First-principles data

At the PBE+D3(BJ) level, a neutral vacant W site (Vac_W) (site 1 of 2) in W3MoS8 [No. 44] (cell size N_atoms = 24) shows a mean outward shift of the defect site's first shell of neighbours of -0.011 Å and a largest shift of a host atom of 0.423 Å.
According to GGA-PBE, a neutral vacant Se site (Vac_Se) in rock-salt SnSe [No. 225] (Sn-rich limit, 32-atom supercell) (remark: doubtful) has a formation energy of 1.30 eV.
According to HSE, the (10-10) wurtzite CdSe surface (11.2-Å-thick slab) has a computed band gap of 2.07 eV. In experiments on bulk CdSe (P63mc), the band gap is 1.7 eV (bulk).
At the GGA-PBEsol level, S substituting for As (site 2 of 5) in In5GaPAs5 [P3m1] (1 in 15) shows a lattice constant a of 4.246 Å, a lattice constant c of 20.68 Å, a mean distance from the doped site to its 4 nearest neighbours of 2.630 Å and a change in volume per atom of 0.282 %.